UBi2O6 (space group P-3m1), +2% isotropic strain within the (0001) plane
functional: r²SCAN
perpendicular strain ε_⊥ along the (0001) normal: -2.013 %

CoNiGe2Si2 (space group R3m), +1% isotropic strain within the (0001) plane
functional: r²SCAN
perpendicular strain ε_⊥ along the (0001) normal: -0.791 %

CdHgSSe (space group P3m1), -1.6% biaxial strain in the (0001) plane
functional: r²SCAN
perpendicular strain ε_⊥ along the (0001) normal: 1.485 %

NbW3S3Se5 (space group P3m1), -2% isotropic strain within the (0001) plane
functional: r²SCAN+D3(BJ)
perpendicular strain ε_⊥ along the (0001) normal: 0.809 %

Ba2BiBr (space group R-3m), -3% isotropic strain within the (0001) plane
functional: HSE
perpendicular strain ε_⊥ along the (0001) normal: 3.294 %

3R-ScCuO2, +1.5% isotropic strain within the (0001) plane
functional: HSE
perpendicular strain ε_⊥ along the (0001) normal: -0.756 %

Au2Pb3 (space group P63/mmc), +1% isotropic strain within the (0001) plane
functional: r²SCAN
perpendicular strain ε_⊥ along the (0001) normal: -1.726 %

LaSeF (space group P63/mmc), -1% isotropic strain within the (0001) plane
functional: GGA-PBEsol
perpendicular strain ε_⊥ along the (0001) normal: 0.792 %

MnFe3Si4 (space group R3), +0.8% biaxial strain in the (0001) plane
functional: GGA-PBEsol
perpendicular strain ε_⊥ along the (0001) normal: -0.441 %

Zr4Ir2Co (space group R-3m), -1% isotropic strain within the (0001) plane
functional: GGA-PBEsol
perpendicular strain ε_⊥ along the (0001) normal: 1.453 %

InGaAl5P7 (space group R3m), +2% isotropic strain within the (0001) plane
functional: HSE
perpendicular strain ε_⊥ along the (0001) normal: -0.995 %

Ga2B5N6P (space group R3m), +1% isotropic strain within the (0001) plane
functional: r²SCAN
perpendicular strain ε_⊥ along the (0001) normal: -0.302 %

ZrTaSTe3 (space group P3m1), +1.5% isotropic strain within the (0001) plane
functional: r²SCAN+D3(BJ)
perpendicular strain ε_⊥ along the (0001) normal: -0.920 %

Sn2Ge5Se7 (space group R-3m), +1.5% biaxial strain in the (0001) plane
functional: r²SCAN
perpendicular strain ε_⊥ along the (0001) normal: -1.282 %

Ni4In3Sn2Sb (space group P3m1), -1.2% isotropic strain within the (0001) plane
functional: r²SCAN
perpendicular strain ε_⊥ along the (0001) normal: 1.231 %

Y2Zn17 (space group R-3m), +2.4% isotropic strain within the (0001) plane
functional: r²SCAN
perpendicular strain ε_⊥ along the (0001) normal: -0.983 %